Calculated properties

ZrNiCu (space group P6̄2m, no. 189), uniaxial strain ε = -0.75% along [11̄00] by DFT (LDA) → theoretical band gap 0.00 eV
Sc₂YAlO₆ (space group P6̄m2, no. 187), under an applied pressure of 16 GPa by DFT-PBE → theoretical band gap 3.67 eV
WSeTe, nanosheet by PW91 → theoretical band gap 1.48 eV
Na₂Ti₂Sb₂O (space group I4/mmm, no. 139), +3.6% biaxial strain in (110), no Poisson relaxation by DFT-PBE → theoretical band gap 0.00 eV
pyrochlore lutetium titanate by vdW-DF2 → theoretical band gap 2.65 eV
InF₃ (indium fluoride) (space group Pm3̄m, no. 221), at the lattice parameters of ScF₃ by GW (G0W0 from PBE) → theoretical band gap 8.10 eV; vs observed: unstrained InF3 (R-3c): band gap 8.2 eV
InGa2AsSb2 (space group I-4m2), +0.5% uniaxial strain along [100] by MS2 → theoretical band gap 0.00 eV
GdLuO3 (space group P3m1) by HSEsol → theoretical band gap 5.72 eV